Computed values

Task: estimate the r²SCAN result for a tin substitutional on antimony in Ga4GeSb2Se (I-42m) (1-in-10 replacement) (remark: doubtful).
Answer: substitution energy E_sub 1.0 eV

Q: What does PBEsol give for a platinum substitutional on copper in Cu2O4Sr (I41/a) (1-in-8 replacement)?
A: The substitution energy E_sub is 0.1 eV.